First-principles data

* α-Al2O3 in R-3c, point defect Au_{Al}, charge +2: PBEsol distance from Au to O (the 3 nearest O) 1.98 Å, stretching force constant between Au and O (the 3 nearest O) 17.0 eV/Å², distance from Au to O (the 4th to 6th nearest O) 2.00 Å, stretching force constant between Au and O (the 4th to 6th nearest O) 14.8 eV/Å²
* beta-Ga2O3, point defect Au_{Ga}, octahedral Ga site, charge +2: HSE06 distance from Au to O (the 4 nearest O) 1.98 Å, stretching force constant between Au and O (the 4 nearest O) 15.8 eV/Å², distance from Au to O (the 5th to 6th nearest O) 2.01 Å, stretching force constant between Au and O (the 5th to 6th nearest O) 13.3 eV/Å²